Simulation summary

Calculations on an O atom (bonded to 1 In, 1 Ga and 2 Zn; 4.00 Å from the defect) at interstitial H (charge +1; as a hydroxyl; nearest metals Zn at 2.4 Å, In at 2.6 Å, In at 2.7 Å, Zn at 2.9 Å and Zn at 3.0 Å) in amorphous InGaZnO4 generated with a cooling rate of 3 K/ps with r2SCAN (remark: not checked against measurements; a learned potential made the glass; without the cell's charged background, about 0.2 eV higher per unit of positive charge; with the core hole its sign may differ) yield an initial-state O 1s core-level binding energy shift relative to the O average in the defect-free film of 0.53 eV and an initial-state O 1s core-level binding energy shift relative to the same atom in the defect-free structure of 0.14 eV.
With r2SCAN, we obtain for an O atom (bonded to 1 Ga and 2 Zn; 3.07 Å from the defect) at an O vacancy (charge 0; the missing O was bonded to 2 Ga and 1 Zn; nearest metals Ga at 1.5 Å, Ga at 1.7 Å, Zn at 2.2 Å, Ga at 3.2 Å and Ga at 3.3 Å) in amorphous Ga-Zn oxide (Ga:Zn = 2:1) (remark: not checked against measurements; a learned potential made the glass; with the core hole its sign may differ) an initial-state O 1s core-level binding energy shift relative to the O average in the defect-free film of -0.17 eV and an initial-state O 1s core-level binding energy shift relative to the same atom in the defect-free structure of 0.28 eV.
With r2SCAN, we obtain for an O atom (bonded to 2 Ga and 2 Zn; 2.81 Å from the defect) at interstitial H (charge -1; as H on metal; nearest metals Zn at 1.6 Å, In at 2.1 Å, Ga at 2.4 Å, Ga at 3.1 Å and Ga at 3.2 Å) in a-In–Ga–Zn–O with cation ratio In:Ga:Zn = 1:3:2 (remark: not checked against measurements; a learned potential made the glass; usually not the lowest form at this charge; includes a lasting rearrangement of the glass; without the cell's charged background, about 0.2 eV higher per unit of positive charge; with the core hole its sign may differ) an initial-state O 1s core-level binding energy shift relative to the O average in the defect-free film of 0.67 eV and an initial-state O 1s core-level binding energy shift relative to the same atom in the defect-free structure of -0.09 eV.